Computed values

Calculations on Zr₅FePt₂ in Pbam with DFT (LDA) yield an average DOS within approximately ±0.4 eV of the Fermi level of 0.968 states/eV per atom.
Calculations on a gold-on-silicon substitution (AuSi) in 1T-SiTe₂ (5.56% Au-doped) with r2SCAN+rVV10 yield an average DOS within approximately ±0.4 eV of the Fermi level of 0.349 states/eV per atom.
With DFT-PBEsol, we obtain for the neutral aluminum vacancy (VAl) (next to 8 Co, 3 Ni and 1 Rh) in RhCo₆Ni₂Al₃ in Fmmm (supercell of 36 atoms) (remark: doubtful: it relaxed to a cell whose proportions differ from the given one's by over 8%) an average DOS within approximately ±0.4 eV of the Fermi level of 1.211 states/eV per atom, a spin polarization ratio near the Fermi energy of -48.23 %, a M_tot per cell of 27.63 μ_B and a max. atomic spin moment ms of 1.514 μ_B.
Calculations on the neutral indium vacancy (VIn) in Rh₂ZnIn₂ in P4/mbm (supercell of 30 atoms) with DFT-PBEsol yield an average DOS within approximately ±0.4 eV of the Fermi level of 0.361 states/eV per atom.
With r2SCAN+SOC, we obtain for an iridium-on-zirconium substitution (IrZr) (6-fold site) in hexagonal ZrO (substitution level 1/27) an average DOS within approximately ±0.4 eV of the Fermi level of 0.136 states/eV per atom.
With DFT (r2SCAN), we obtain for P substituting for N in CaCo2B2N in I4/mmm (1 in 5) an average DOS within approximately ±0.4 eV of the Fermi level of 0.477 states/eV per atom, a spin polarization ratio near the Fermi energy of -54.29 %, a M_tot per cell of 3.426 μ_B and a max. atomic spin moment ms of 0.906 μ_B.
Calculations on a strontium-on-niobium substitution (SrNb) (6-fold site) in Nb₃Si₂ in P4/mbm (substitution level 1/18) with HISS yield an average DOS within approximately ±0.4 eV of the Fermi level of 0.352 states/eV per atom.
Calculations on a gold-on-silicon substitution (AuSi) in Hf₃Si₂ in P4/mbm (substitution level 1/12) with DFT (r2SCAN) yield an average DOS within approximately ±0.4 eV of the Fermi level of 0.648 states/eV per atom.
Calculations on a gallium-on-germanium substitution (GaGe) (3-fold site) in LaPtGe₂ in P2₁/m (substitution level 1/16) with hybrid DFT (HSE06) yield an average DOS within approximately ±0.4 eV of the Fermi level of 0.313 states/eV per atom.
With MS-PBEl, we obtain for a neutral gold self-interstitial (Auᵢ) in Au₉CuIn₂ in P4/mmm (supercell of 24 atoms) an average DOS within approximately ±0.4 eV of the Fermi level of 0.305 states/eV per atom.
Calculations on an aluminum-on-gallium substitution (AlGa) (6-fold site) in Y₃Cu₂Ga₉ in C2/m (substitution level 1/18) with DFT-PBEsol yield an average DOS within approximately ±0.4 eV of the Fermi level of 0.328 states/eV per atom.
With vdW-DF-cx, we obtain for Ca₂Mg₃Y in P4/mmm an average DOS within approximately ±0.4 eV of the Fermi level of 0.931 states/eV per atom.